DFT results

compound, space group, method, formation energy from the elements [eV atom⁻¹]
Zr3Ni4Si4, #71, DFT (r2SCAN), -0.91
V2P4S13, #2, r2SCAN+rVV10, -0.52